Within transition-state theory on rev-vdW-DF2//r2SCAN+rVV10, the reaction [C4H10O3P]* + Ru(tmm)(CO)3 → [C4H10O3P]Ru(tmm)(CO)2* + CO (Ru(tmm)(CO)3 = tricarbonyl(trimethylenemethane)ruthenium) at a full inhibitor layer of butylphosphonic acid (bound by BuPO3H2 + OH* → PC4H10O3* + H2O; 3.4 per nm²), less one molecule per cell, on a-SiO2 slab with 4.1 surface OH per nm² (in-plane cell area 1.45 nm², pressure of the gas 10 Pa) (remark: not checked against measurements; an unconfirmed saddle; one patch of a glass that a learned potential made; the slab has a lower form; with estimated vibrations) is found to have a log₁₀ of the net reaction rate per surface site (s⁻¹) at 150 °C, side reactions ignored of -15.0, a log₁₀ of the net reaction rate per surface site (s⁻¹) at 250 °C, side reactions ignored of -12.5 and a log₁₀ of the net reaction rate per surface site (s⁻¹) at 350 °C, side reactions ignored of -10.7.
a t-HfO2 (101) slab in vacuum (P42/nmc, 3 cation layers) (indices referred to a 3.6 × 3.6 × 5.2 Å cell, in-plane lattice parameters optimized, as-cut areas used, clean surfaces) was studied in r2SCAN+rVV10 (remark: not checked against measurements), where its bulk energy of the parent phase with respect to monoclinic P21/c bulk equals 127.8 meV per cation.
A Ga atom (bonded to 4 O at 1.79 to 1.87 Å) in amorphous InGaZnO4 with a low mass density of 4.75 g cm⁻³ (quenched, defect-free, sample ID 4) was studied in r2SCAN (remark: such values missed their lab check; a learned potential made the glass; the sign means little, as η is near 1), where its C_Q(⁷¹Ga) equals -16.8 MHz and its quadrupolar asymmetry parameter ηQ equals 0.90.
a single Mo adatom on Ru(0001) with Sn in a quarter of its top layer was studied in PBEsol (remark: the same calculation in r2SCAN+rVV10 missed its lab check on metal adatoms; the added element's arrangement is assumed), where its atomic adsorption energy with respect to the isolated atom (negative means binding) equals -5.608 eV.
N on Si's site in diamond cubic Si (Fd-3m) (charge +1, Td symmetry) was studied in HSE06 at r2SCAN's lattice, where its average distance between the defect N and its 4 neighbouring Si atoms in a supercell of 64 lattice sites sampled at a single k-point equals 2.033 angstrom.